compound; space group; case; theory; remark; result
ScPtSi; Pnma, No. 62; r2SCAN structure, axes b < a < c; DFT (r2SCAN); -; ballistic conductance per area (across the (111) plane) 0.501 ×10¹⁵ S/m²
bare (0001) surface of α-Al₂O₃; -; "surface O atom (bonded to 5 Al; 2.2 Å below the adsorbate-free surface's top heavy atom; one of 2 alike) beside reacted SiF2 (split into Si (on O) and 2 × F (on Al)), coverage 0.73 per nm²"; HSE06 ΔSCF on r2SCAN+rVV10 geometries; "its lab check passed, but had no case like this; other products may be lower"; "core-level O 1s binding energy (from the vacuum level of the adsorbate-free surface, calibrated to one measured line) 535.61 eV; core-level O 1s binding-energy shift (relative to the substrate's own line) 0.37 eV"